At the PET-OMat-S (machine-learned potential) level, La2MnRh2 (Immm) shows a shear modulus (Hill average) of 18.48 GPa, a Young's modulus (Hill average) of 51.04 GPa, a highest zone-centre vibration of the computed cell of 201.3 cm⁻¹, a Poisson's ratio (Hill average) of 0.381, a longitudinal speed of sound in a polycrystal of 3.450 km/s and a transverse speed of sound in a polycrystal of 1.514 km/s.
At the GFN1-xTB (tight binding) level, Ga₄P₂AsSb (#82) shows an elastic constant C44 of 40.08 GPa, a highest zone-centre vibration of the computed cell of 310.8 cm⁻¹, a Poisson's ratio (Hill average) of 0.288, a Vickers hardness (empirical estimate) of 4.699 GPa, a longitudinal speed of sound in a polycrystal of 4.770 km/s and a transverse speed of sound in a polycrystal of 2.601 km/s.
According to PBEsol, GaInFe₄ (#164) (2 + 2 superlattice) has a volume of 13 Å³/atom.
According to MACE-MPA-0 (machine-learned potential), MgCaSrBa (#99) (1 + 1 superlattice) has an elastic constant C44 of 15.72 GPa, a highest zone-centre vibration of the computed cell of 150.6 cm⁻¹, a Poisson's ratio (Hill average) of 0.248, a longitudinal speed of sound in a polycrystal of 3.291 km/s, a transverse speed of sound in a polycrystal of 1.905 km/s and an elastic Debye temperature of 177.6 K.